Sc₆Hf₇Ti₃AsTe₃₁ in No. 156
functional: DFT (r2SCAN)
average volume per atom: 30.9 Å³/atom

Y4Mg3Si2 in Amm2
functional: DFT (r2SCAN)
calculated electronic band gap: 0.00 eV

AgCd₂InS₄ in No. 8
functional: r2SCAN+rVV10
bulk modulus K: 59 GPa

Sr₄Hf₃Si(BO₃)₈ in No. 148
functional: r2SCAN+rVV10
bulk modulus K: 120 GPa